At the DFT-PBEsol level, half-Heusler LiZnN shows a polycrystalline shear modulus in the Voigt-Reuss-Hill approximation of 93.01 GPa, a polycrystalline Young's modulus (Hill) of 224.0 GPa, a single-crystal elastic constant C11 of 291.5 GPa, a single-crystal elastic constant C12 of 43.54 GPa and a single-crystal elastic constant C44 of 76.65 GPa. At the PET-MAD-S 1.6 (machine-learned potential) level, AlB2-type MoB2 shows a polycrystalline shear modulus in the Voigt-Reuss-Hill approximation of 142.4 GPa, a polycrystalline Young's modulus (Hill) of 351.0 GPa, a single-crystal elastic constant C11 of 463.4 GPa, a single-crystal elastic constant C12 of 88.84 GPa, a single-crystal elastic constant C13 of 153.2 GPa and a single-crystal elastic constant C33 of 279.9 GPa. In the lab, MoB2 (phase not stated) shows a Young's modulus of 569 GPa.